Calculated properties

1. AgPtCu2 in P2/c, -1% biaxial strain in the (001) plane: EAM (force field) volume 14 Å³ per atom